Calculated properties

We ran r2SCAN+rVV10//rev-vdW-DF2 on SiF<sub>2</sub> adspecies on the Si termination of tetragonal WSi<sub>2</sub>(112) (remark: the same calculation in rev-vdW-DF2 missed its lab check on binding energies) and found that its Gibbs free energy change on adsorption (harmonic) at 200 °C and 10 Pa is -1.01 eV, its Gibbs free energy change on adsorption (harmonic) at 300 °C and 10 Pa is -0.76 eV and its Gibbs free energy change on adsorption (harmonic) at 400 °C and 10 Pa is -0.50 eV.

We ran r²SCAN on a Ga atom (bonded to 5 O; 3.89 Å from the defect) at an O vacancy holding two H (charge 0; as two H on metals; the missing O was bonded to 3 In and 1 Zn; nearest metals In at 2.0 Å, In at 2.2 Å, In at 2.3 Å, Zn at 3.1 Å and Ga at 3.6 Å) in a-InGaZnO (In:Ga:Zn = 2:1:1) (remark: not checked against measurements; a learned potential made the glass; with the core hole its sign may differ) and found that its initial-state Ga 1s core-level binding energy shift relative to the Ga average in the defect-free film is 0.30 eV and its initial-state Ga 1s core-level binding energy shift relative to the same atom in the defect-free structure is 0.09 eV.